Computed values

* clean Cu(111) surface, reaction Hf(MeCp)2Me(OMe) → Hf(MeCp)2(OMe)* + Me* (Hf(MeCp)2Me(OMe) = methoxo(methyl)bis(methylcyclopentadienyl)hafnium) at a full inhibitor layer of pyridine (bound by pyridine → C5H4N* + ½ H2; 4.7 per nm²), less one molecule per cell,, A = 1.48 nm² per cell: rev-vdW-DF2//r²SCAN+rVV10 (remark: not checked against measurements; a product has no bond to the surface, and might desorb) ΔE, separated reactants → adsorbed products 0.57 eV
* gaseous SiF(OH)⁻, doublet, anion of: fluoro(hydroxo)silicon: ωB97X-D3(BJ) (remark: more diffuse functions might bind the anion more; the ion is at best metastable) Hirshfeld charge of the silicon atom -0.39 e, Hirshfeld charge of the fluorine atom -0.32 e, Hirshfeld partial charge of the OH fragment -0.29 e, Hirshfeld N$_{α}$ − N$_{β}$ for the Si atom 0.87, Hirshfeld N$_{α}$ − N$_{β}$ for the F atom 0.05, unpaired spin population on the hydroxyl ligand from Hirshfeld analysis 0.08
* unimolecular dissociation pathway Se(SH)$_{2}$⁻ → SH⁻ + Se(SH) in vacuum: ωB97M-V//ωB97X-D3(BJ) (remark: not checked against measurements) 0 K dissociation energy 0.98 eV
* bond-breaking step that turns adsorbed SiFCH3 into adsorbed SiCH3 plus fluorine adatom on Ni/Si-terminated NiSi(111): rev-vdW-DF2 (remark: this method missed its lab check) activation energy from the adsorbed reactant 0.46 eV
* Cl/Ag(111) with 4.6 Cl atoms nm⁻² adsorbed on the originally clean surface, reaction Cl(g) → Cl(surface), surface area of 0.86 nm² per cell: rev-vdW-DF2//r²SCAN+rVV10 (remark: r2SCAN+rVV10 missed its lab check) mean ΔE$_{rxn}$ from zero up to this coverage -3.09 eV
* isolated Ir adatom on F-passivated Si(111) with one F per top-layer Si atom: transition-state theory on r²SCAN+rVV10 (remark: this method missed its lab check on barriers; it lies within the top layers, so is no ordinary adatom; may depend on the cell and k-mesh; an idealized termination) hopping rate per path in the easiest direction at 25 °C 6.4e-23 s⁻¹, hopping rate per path in the easiest direction at 100 °C 5.4e-16 s⁻¹, hopping rate per path in the easiest direction at 250 °C 4.2e-08 s⁻¹, hopping rate per path in the easiest direction at 400 °C 0.00099 s⁻¹
* AlClF$_{2}$_ads → AlClF_ads + F_ads on aluminum-terminated RuAl(100): harmonic transition-state theory on RPBE//rev-vdW-DF2 log10 of the forward rate constant in s⁻¹ at 200 °C 2.3, log10 of the forward rate constant in s⁻¹ at 300 °C 4.2, log10 of the forward rate constant in s⁻¹ at 400 °C 5.5, log10 of the reverse rate coefficient in s⁻¹ per surface site at 300 °C, for unit coverages of the reacting species 9.1, reactive sticking coefficient at 300 °C (log10) 0.0
* bare TiN(100), reaction Zr(NMe2)4 → C8H23N4Zr* + H* (by C-H scission, with the H going to the surface's N; Zr(NMe2)4 = tetrakis(dimethylamido)zirconium), 1.16 nm² cell: r²SCAN+rVV10 H–N separation at the saddle point for the bond that forms 1.18 angstrom, d$_{TS}$(C–H) of the bond cleaved in the reaction 1.47 angstrom, lower bound on the imaginary frequency of the transition state 708 cm⁻¹
* Bi2/W(110), putative global minimum, unreacted with the surface: r²SCAN+rVV10 (remark: this method missed its lab check) average adatom–adatom binding energy per atom of the cluster, isolated-adatom reference (positive = attractive) -0.06 eV, ΔE for detaching one adatom to infinite separation on the surface -0.12 eV, average binding energy per atom of the supported cluster, free-atom reference (positive = bound) 4.38 eV
* non-crystalline In–Ga–Zn oxide with [In]:[Ga]:[Zn] = 1:1:2, Zn atom (neighbours O at 1.83, 1.93 and 2.02 Å; nearest metal Zn at 2.65 Å; 6.43 Å from the defect) at an O vacancy holding one H (charge 0; as H on metal; the missing O was bonded to 1 In, 1 Ga and 2 Zn; nearest metals Zn at 1.9 Å, Ga at 2.0 Å, In at 2.1 Å, Zn at 2.3 Å and Zn at 3.4 Å): HSE06 on r²SCAN geometries (remark: a learned potential made the glass; it may ionize in a larger cell; this form is never the stable one in HSE06) N$_{s}$↑ − N$_{s}$↓ in the atom's PAW sphere 0.005 electrons, on-site p spin magnetisation within the PAW radius 0.009 electrons, d contribution to the atomic spin moment inside the PAW sphere 0.009 electrons
* HF + Hf(OH)$_{3}$(OAl(OH)$_{2}$(H$_{2}$O)) → Al(OH)$_{3}$(H$_{2}$O) + HfF(OH)$_{3}$ (in water), un-ionized molecules at 1 M in pure water, without explicit solvation: ωB97M-V/C-PCM//B3LYP-D4 (remark: checked against only a few measurements) Gibbs free energy of reaction at 25 °C -32.0 kJ/mol
* nonpolar orthorhombic Pbcn polymorph of HfO$_{2}$ at an Ni cation fraction of 6.25% and a compensating O-vacancy site fraction of 3.12%, unstressed, disorder represented by a single Hf$_{30}$Ni$_{2}$O$_{62}$ quasirandom cell: PBEsol (remark: not checked against measurements) energy relative to the polar o-phase (Pca2_1) 81.0 meV per formula unit